Computed values

* α-HgS: r2SCAN+rVV10 net magnetic moment 0.00 μB/atom